Simulation summary

Compound  Symmetry  Theory  Result
ScMgRuSb  F-43m  DFT (r2SCAN)  ρ 6.57 g/cm3; cohesive energy per atom 3.90 eV per atom; DOS(E<sub>F</sub>) 0.635 per eV per atom
Nb<sub>3</sub>As<sub>2</sub>Te<sub>2</sub>  R3m  r2SCAN+rVV10  ρ 7.56 g/cm3; energy relative to competing phases 60 meV atom⁻¹; cohesive energy per atom 5.11 eV per atom; DOS(E<sub>F</sub>) 0.46 per eV per atom
LuZnPO  R-3m  r2SCAN+rVV10  ρ 7.66 g/cm3; energy relative to competing phases -15 meV atom⁻¹; cohesive energy per atom 5.22 eV per atom
Hf<sub>4</sub>InGaC<sub>2</sub>  P-6m2  DFT (r2SCAN)  ρ 11.33 g/cm3; energy relative to competing phases 21 meV atom⁻¹; cohesive energy per atom 6.57 eV per atom; DOS(E<sub>F</sub>) 0.24 per eV per atom